DFT results

With DFT-LDA, we obtain for BaSr2O3 (#63) a volume of 17.1 Å³/atom.

Calculations on Cd3HgS4 (Amm2) with hybrid DFT (HSE06) yield a calculated band gap of 1.61 eV.

Calculations on Sc2HfSnC (#123) with hybrid DFT (HSE06) yield a density of states within about 0.2 eV of the Fermi level of 0.421 states/eV per atom.

Calculations on LiTaOsGe (F-43m) (on the lattice of LiTaOsSi) with PBE0 yield a calculated smallest direct gap of 2.895 eV.

Calculations on Ba2InO3F (P4/nmm) (-1% biaxial strain in the (001) plane) with DFT (PBEsol) yield a volume of 16.9 Å³/atom.

With hybrid DFT (HSE06), we obtain for Co4FeRu3 (#229) a density of states within about 0.2 eV of the Fermi level of 0.359 states/eV per atom, a spin polarisation near the Fermi level of -66.64 % and a largest spin moment on one atom of 3.485 μB.

Calculations on SrHgF4 (#123) with DFT (PBEsol) yield a lowest optical phonon at the zone centre (negative if imaginary) of 83.20 cm⁻¹, a mean electronic relative permittivity of 2.912, an onset of strong absorption (10 per μm) of 3.840 eV, a reflectance at 589 nm of 7.826 %, a refractive index at 589 nm of 1.777 and an extinction coefficient at 589 nm of 0.000.

Calculations on Zr3TiC (#221) with WC yield a volume of 18.6 Å³/atom.

Calculations on Al4Sb3As (#4) with PET-OMAD-S+D3(BJ) (machine-learned potential) yield a formation energy of -0.03 eV/atom.

Calculations on YInN2 (#141) with DFT (r2SCAN) yield a bulk modulus of 171 GPa.

With vdW-DF-cx, we obtain for Mg6Te5S (#6) an electron effective mass of 0.22 m_e.

With hybrid DFT (HSE06), we obtain for Li4RaSb2 (#166) (biaxially strained by -0.5% in the (0001) plane) a strain normal to the (0001) plane of 0.121 %.

Calculations on SnCdS2 (#164) with DFT (PBEsol) yield a formation energy of -0.45 eV/atom.

Calculations on Mg2HgZn3S6 (P3m1) with HSEsol yield a calculated smallest direct gap of 2.066 eV and a hole mass (harmonic mean over directions) of 0.559 m_e.

With DFT (r2SCAN), we obtain for NaRbK2OI2 (#107) an electron effective mass of 0.36 m_e.

With SOGGA, we obtain for CdHg4Se3Te2 (#44) (biaxially strained by +0.8% in the (001) plane) a lowest optical phonon at the zone centre (negative if imaginary) of 16.76 cm⁻¹.